Computed values

Within rev-vdW-DF2, Pt on Se's site in free-standing monolayer 2H-WSe2 (remark: a lower bound, as the guest's own compounds aren't counted; not checked against measurements) is found to have a neutral defect formation energy (W-rich, Pt from fcc Pt) of 1.89 eV and a neutral defect formation energy (Se-rich, Pt from fcc Pt) of 2.63 eV. 2H-MoS2 (monolayer, free-standing), defect: NO_S was studied in hybrid DFT (HSE06) (remark: the same atoms are lower as another defect; a lower bound, as the guest's own compounds aren't counted; not checked against measurements), where its formation energy for q = 0, Mo-rich, with μ_N set by N2 gas and μ_O by O2 gas equals 0.33 eV and its formation energy for q = 0, S-rich, with μ_N set by N2 gas and μ_O by O2 gas equals 1.79 eV.